First-principles data

Crystal; Case; Functional; Remark; C_Q(¹⁷O) [MHz]
am-InGaZnO4; "O atom (bonded to 3 In and 1 Zn; 3.12 Å from the defect) at interstitial H (charge +1; as a hydroxyl; nearest metals Ga at 2.4 Å, Ga at 2.5 Å, In at 2.5 Å, In at 2.6 Å and Zn at 3.3 Å)"; HSE06 on r2SCAN geometries; "such values missed their lab check; a learned potential made the glass"; 2.99